Formula  System  Method  Remark  Solute-induced increase in specific grain boundary resistance [fΩ m²]  Specific resistance [fΩ m²]  Mean reflection coefficient for electrons [%]  Area-normalized Landauer conductance [×10¹⁵ S/m²]
Ni at the Σ3 (111)[1-10] symmetric tilt grain boundary in bcc Mo  substituting for Mo, 2.91 solute atoms per nm²  LAK + Landauer transport  the same calculation in r2SCAN missed its lab check on pure metals' clean boundaries  0.037  0.841  49.5  0.5882